Computed values

We ran DFT-r2SCAN on BaRuO3 [P63mc] (+3% biaxial strain in the (10-10) plane) and found that its density of states within about 0.2 eV of the Fermi energy is 0.648 states/eV per atom, its strain energy per atom is 13.69 meV per atom and its average in-plane normal stress (+ tensile, − compressive) is 5.191 GPa. When NiBa2O3F [P4/nmm] is calculated with DFT (LDA), the net magnetization is 0.1 μ_B/atom.